Within HSE06, the neutral point defect V(P) in potassium difluorophosphate (#62) (24-atom host supercell) is found to have a computed maximum bandgap in the neighbourhood of the Fermi energy of 3.720 eV, a computed E_LUMO − E_HOMO of 3.720 eV, a total spin moment per cell of 3 μB and a highest spin magnetic moment among all atomic sites of 0.671 μB.